PBEsol (partly with r2SCAN force constants) + T-matrix and Boltzmann transport predicts that substitutional Cd on the C site in 3C-SiC (F4̄3m, #216) (charge +1, 3 unpaired electrons, no free-carrier scattering, 1e20 defects/cm³, 300 K, relaxation-time approximation) (remark: the same calculation in r2SCAN missed its lab check on dopants that give free carriers; the defect's scattering is probably a little low; leaves out scattering by the defect's spin or reorientation; may not be converged in the phonon mesh; from a small supercell, whose images affect the defect strongly) has a phonon frequency at 50% cumulative lattice thermal conductivity of 4.6 THz and a phonon MFP Λ at κ_cum/κ_L = 50% of 250 nm.